Computed values

Formula & Symmetry & Case & Method & Remark & Result \\
\hline
NaInSb & P1, triclinic & point defect $\mathrm{Na_{i}}^{0}$, 36-atom supercell, elemental reference states & SCAN+rVV10 & doubtful: it includes the strain energy of another functional's geometry & E$_f$ -0.63 eV \\
Ti$_3$VFe$_4$ & P4/mmm, tetragonal & point defect $\mathrm{Mo_{Fe}}$ (8-fold site), 1 of 16 replaced & DFT (PBEsol) & - & average DOS within approximately ±0.4 eV of the Fermi level 0.768 states/eV per atom; spin polarisation of the electronic states near the Fermi level 15.24 %; net spin magnetic moment per cell 1.463 μB; largest atomic spin magnetic moment 0.401 μB \\
Ti$_3$Cu$_6$Al & Amm2, orthorhombic & point defect $\mathrm{Co_{Cu}}$ (site 6 of 6), with 16.7% cobalt & DFT (PBEsol) & - & average DOS within approximately ±0.4 eV of the Fermi level 0.705 states/eV per atom; net spin magnetic moment per cell 0.000 μB; largest atomic spin magnetic moment 0.000 μB \\
Mn$_8$Co & I4/mmm, tetragonal & - & r2SCAN meta-GGA & not the ground state; doubtful & atomic volume 10.4 Å3/atom \\
BaMnCoP$_2$ & I$\bar{4}$m2, tetragonal & - & HSE06 hybrid DFT & - & average DOS within approximately ±0.2 eV of the Fermi level 0.349 states/eV per atom \\
Ca5AuZn4 & P4/mmm & neutral Ca vacancy (site 2 of 3), 40-atom cell & r2SCAN+SOC & - & average DOS within approximately ±0.4 eV of the Fermi level 0.647 states/eV per atom \\
Mg$_4$Pt$_2$PdAu & R$\bar{3}$m, rhombohedral & - & r2SCAN meta-GGA & - & ΔH$_f$ -0.78 eV per atom \\
ordered Hg$_{0.75}$Zn$_{0.25}$Se & I$\bar{4}$2m, tetragonal & (100)-oriented surface, 12.0 Å thick & GAM & - & electron affinity 5.22 eV \\
Zr4NbZn5 & P4/mmm & (110) surface, 4.8 Å film & HSE06 hybrid DFT & doubtful: it includes the strain energy of another functional's geometry & surface energy γ 1.79 J m-2 \\
FePdSb$_4$ & P2$_1$/c, monoclinic & - & TM & - & average DOS within approximately ±0.4 eV of the Fermi level 0.620 states/eV per atom \\
CdAs$_4$ & P2$_1$/c, monoclinic & - & HSE06 hybrid DFT & doubtful & calculated band gap 0.33 eV \\
Mg$_2$GePbP$_4$ & I$\bar{4}$, tetragonal & - & r2SCAN meta-GGA & - & bulk modulus 63 GPa \\
CaRhAl$_{11}$ & P$\bar{1}$, triclinic & point defect $\mathrm{Va_{Al}}^{0}$ (next to 12 Al, 1 Ca and 1 Rh), 26-atom simulation cell & r2SCAN+SOC & - & average DOS within approximately ±0.4 eV of the Fermi level 0.353 states/eV per atom \\
HfNiGa & P$\bar{6}$2m, hexagonal & (10$\bar{1}$0)-oriented surface, 17.6 Å thick & r2SCAN meta-GGA & - & average DOS within approximately ±0.2 eV of the Fermi level 0.433 states/eV per atom \\
Be$_2$Zn$_3$SSe$_4$ & Cm, monoclinic & (010)-oriented surface, 3.8 Å thick & PET-MAD-S 1.6+D3(BJ) (machine-learned potential) & - & surface energy γ 0.50 J m-2 \\
In$_2$Ga$_4$As$_3$Sb$_3$ & P31m, trigonal & (10$\bar{1}$0)-oriented surface, 6.4 Å thick & r2SCAN meta-GGA & - & mean nearest-neighbour (NN) spacing 2.524 Å; distance between the top and bottom atomic planes of the slab 4.863 Å; minimum atomic pair distance r$_{min}$ 2.409 Å \\